Task: estimate the SCAN+rVV10 result for GdZnSi in P-6m2.
Answer: magnetic moment 2.48 μB per atom

Q: What does r2SCAN+SOC give for tetragonal Pb2RuTaO6 in P4/mmm (P = 15 GPa)?
A: The magnetic moment is 0.10 μB per atom.

Q: What does DFT-LDA give for IrCo in Pm-3m (on the lattice of IrAl)?
A: The magnetic moment is 0.99 μB per atom.

Q: What does DFT (PBEsol) give for RbCuScF6 in P312?
A: The magnetic moment is 0.11 μB per atom.

Task: estimate the hybrid DFT (HSE06) result for Co2Ag2Cu3 in Cm.
Answer: magnetic moment 0.58 μB per atom

Task: estimate the PBEsol+SOC result for Na3Mn2BiO6 in C2/m.
Answer: magnetic moment 0.00 μB per atom

Q: What does hybrid DFT (HSE06) give for tetragonal EuAgTeF in P4/nmm (+1.5% strain applied along the [110] axis)?
A: The magnetic moment is 1.75 μB per atom.

Q: What does hybrid DFT (HSE06) give for trigonal CeAg3Sb2 in P-3m1?
A: The magnetic moment is 0.17 μB per atom.